Computed values

Formula  System  Functional  Remark  Nonlocal dispersion term of the adsorption energy [eV]
GaEt3 adsorbed on fluorinated rutile TiO2(110), with 5.2 terminal F and 5.2 bridging F per nm²  coverage 0.87 per nm², reacted: split into GaC4H10 (on F) and C2H5 (on F), 1 Ga-C bond opened  r2SCAN+rVV10  a self-trapped state could be lower; the gap nearly closes, so it's sensitive to the cell and method; the surface is metastable, as it has a lower form  -0.54
ClF3 adsorbed on the clean β-Si3N4(0001) surface  coverage 0.67 per nm², reacted: split into Cl (on N) and 3 × F (on Si), 3 Cl-F bonds opened  r2SCAN+rVV10  the surface is metastable, as it has a lower form  -0.28